Computed values

Within CCSD(T)//ωB97X-D3(BJ), the polar dissociation of an isolated MnOF molecule to MnO⁺ and F⁻ by electron impact (remark: not checked against measurements) is found to have a thermochemical threshold E_th(0 K) of 10.19 eV.